Calculated properties

| compound | space group | method | mean electron effective mass [m_e] |
|---|---|---|---|
| Au2ClBr | I41md | PBE+D3(BJ) | 0.78 |